First-principles data

first transition state in the aqueous oxidation of the Si-H bond of Si(OH)2F-H by H2O2, 3 further explicit waters, etchant at 1 mol/L, multistep oxidation; at this point: Si-O forms and 2 H transfers by ωB97M-V/SMD//B3LYP-D4 → Si-H Wiberg bond order (bond to the leaving group) 0.81, intrinsic atomic orbital charge on the central Si 1.68 e, intrinsic atomic orbital charge on the leaving H -0.26 e, Si-O Wiberg bond order (forming bond) 0.47
the second transition state in the aqueous oxidation of the Si-H bond of Si(OH)3-H by H2O2, 3 further explicit waters, etchant at 1 mol/L, multistep oxidation; at this point: H-O forms, Si-H breaks, O-O breaks and H transfer by ωB97M-V/SMD//B3LYP-D4 → Si-H Wiberg bond order (bond to the leaving group) 0.52, intrinsic atomic orbital charge on the central Si 1.72 e, intrinsic atomic orbital charge on the leaving H -0.20 e
the intermediate in the aqueous oxidation of the Si-H bond of SiH(GeH3)2-H (a cluster model of SiGe) by HO2⁻, 3 further explicit waters, etchant at 1 mol/L, multistep oxidation; at this point: adduct by ωB97M-V/SMD//B3LYP-D4 → Si-H Wiberg bond order (bond to the leaving group) 0.90, intrinsic atomic orbital charge on the central Si 0.58 e, intrinsic atomic orbital charge on the leaving H -0.17 e, Si-O Wiberg bond order (new bond) 0.39
first transition state in the aqueous oxidation of the Si-H bond of Si(AsH2)(SiH3)(OH)-H (a cluster model of silicon with arsenic) by H2O2, 3 further explicit waters, etchant at 1 mol/L, multistep oxidation; at this point: Si-O forms and H transfer by ωB97M-V/SMD//B3LYP-D4 → Si-H Wiberg bond order (bond to the leaving group) 0.87, intrinsic atomic orbital charge on the central Si 0.91 e, intrinsic atomic orbital charge on the leaving H -0.18 e, Si-O Wiberg bond order (forming bond) 0.33
the second transition state in the aqueous cleavage of the Si-H bond of Si(AsH2)(SiH3)(OH)-H (a cluster model of silicon with arsenic) by OH⁻, 3 further explicit waters, etchant at 1 mol/L, associative path; at this point: Si-H breaks by ωB97M-V/SMD//B3LYP-D4 → Si-H Wiberg bond order (bond to the leaving group) 0.07, intrinsic atomic orbital charge on the central Si 1.14 e, intrinsic atomic orbital charge on the leaving H -0.57 e
intermediate in the aqueous oxidation of the Si-H bond of SiH-H on an edge of a ten-atom cage cut from silicon and capped with H, as on a (100) face (a cluster model of silicon) by H2O2, 3 further explicit waters, etchant at 1 mol/L, multistep oxidation; at this point: adduct by ωB97M-V/SMD//B3LYP-D4 → Si-H Wiberg bond order (bond to the leaving group) 0.90, intrinsic atomic orbital charge on the central Si 0.52 e, intrinsic atomic orbital charge on the leaving H -0.16 e, Si-O Wiberg bond order (new bond) 0.35
the intermediate in the aqueous cleavage of the Si-H bond of SiH(SiH3)2-H (a cluster model of silicon) by HO2⁻ (keeping its O-O bond), 3 further explicit waters, etchant at 1 mol/L, associative path; at this point: adduct by ωB97M-V/SMD//B3LYP-D4 → Si-H Wiberg bond order (bond to the leaving group) 0.90, intrinsic atomic orbital charge on the central Si 0.36 e, intrinsic atomic orbital charge on the leaving H -0.17 e, Si-O Wiberg bond order (new bond) 0.30
second transition state in the aqueous cleavage of the Si-H bond of Si(GeH3)2F-H (a cluster model of SiGe) by HF, 3 further explicit waters, etchant at 1 mol/L, associative path; at this point: Si-H breaks and H transfer by ωB97M-V/SMD//B3LYP-D4 → Si-H Wiberg bond order (bond to the leaving group) 0.37, intrinsic atomic orbital charge on the central Si 1.09 e, intrinsic atomic orbital charge on the leaving H -0.28 e
the second transition state in the aqueous cleavage of the Si-H bond of SiH(SiH3)2-H (a cluster model of silicon) by HF2⁻, 1 further explicit water, etchant at 1 mol/L, associative path; at this point: Si-F forms, Si-H breaks and H transfer by ωB97M-V/SMD//B3LYP-D4 → Si-H Wiberg bond order (bond to the leaving group) 0.72, intrinsic atomic orbital charge on the central Si 0.50 e, intrinsic atomic orbital charge on the leaving H -0.31 e
second transition state in the aqueous oxidation of the Si-H bond of SiH(GeH3)F-H (a cluster model of SiGe) by H2O2, 3 further explicit waters, etchant at 1 mol/L, multistep oxidation; at this point: H-O forms, Si-H breaks and O-O breaks by ωB97M-V/SMD//B3LYP-D4 → Si-H Wiberg bond order (bond to the leaving group) 0.64, intrinsic atomic orbital charge on the central Si 1.08 e, intrinsic atomic orbital charge on the leaving H -0.12 e
second transition state in the aqueous oxidation of the Si-H bond of Si(OSiH3)3-H (a cluster model of silicon's native oxide) by H2O2, 3 further explicit waters, etchant at 1 mol/L, multistep oxidation; at this point: H-O forms, Si-H breaks, O-O breaks and H transfer by ωB97M-V/SMD//B3LYP-D4 → Si-H Wiberg bond order (bond to the leaving group) 0.53, intrinsic atomic orbital charge on the central Si 1.70 e, intrinsic atomic orbital charge on the leaving H -0.18 e
intermediate in the aqueous oxidation of the Si-H bond of SiH(SiH3)2-H (a cluster model of silicon) by H2O2 with F⁻, 3 further explicit waters, etchant at 1 mol/L, its parts already together, multistep oxidation; at this point: adduct by ωB97M-V/SMD//B3LYP-D4 → Si-H Wiberg bond order (bond to the leaving group) 0.91, intrinsic atomic orbital charge on the central Si 0.49 e, intrinsic atomic orbital charge on the leaving H -0.16 e, Si-F Wiberg bond order (new bond) 0.26
first transition state in the aqueous cleavage of the Si-H bond of Si(SiH3)3-H (a cluster model of silicon) by NH3, 3 further explicit waters, etchant at 1 mol/L, direct path with no adduct; at this point: Si-N forms and Si-H breaks by ωB97M-V/SMD//B3LYP-D4 → Si-H Wiberg bond order (bond to the leaving group) 0.06, intrinsic atomic orbital charge on the central Si 0.32 e, intrinsic atomic orbital charge on the leaving H -0.50 e, Si-N Wiberg bond order (forming bond) 0.67
the second transition state in the aqueous cleavage of the Si-H bond of Si(SiH3)(PH2)(OH)-H (a cluster model of silicon with phosphorus) by HF2⁻, 3 further explicit waters, etchant at 1 mol/L, associative path; at this point: Si-H breaks and H transfer by ωB97M-V/SMD//B3LYP-D4 → Si-H Wiberg bond order (bond to the leaving group) 0.34, intrinsic atomic orbital charge on the central Si 1.13 e, intrinsic atomic orbital charge on the leaving H -0.32 e
the second transition state in the aqueous oxidation of the Si-H bond of Si(OSiH3)(SiH3)2-H (a cluster model of silicon's native oxide) by HO2⁻, 3 further explicit waters, etchant at 1 mol/L, multistep oxidation; at this point: H-O forms, Si-H breaks and O-O breaks by ωB97M-V/SMD//B3LYP-D4 (remark: probably too high, as this functional overestimates saddles with a long O-O bond) → Si-H Wiberg bond order (bond to the leaving group) 0.50, intrinsic atomic orbital charge on the central Si 0.86 e, intrinsic atomic orbital charge on the leaving H -0.17 e
second transition state in the aqueous cleavage of the Si-H bond of SiH(GeH3)F-H (a cluster model of SiGe) by HF, 3 further explicit waters, etchant at 1 mol/L, associative path; at this point: Si-H breaks and H transfer by ωB97M-V/SMD//B3LYP-D4 → Si-H Wiberg bond order (bond to the leaving group) 0.38, intrinsic atomic orbital charge on the central Si 1.22 e, intrinsic atomic orbital charge on the leaving H -0.27 e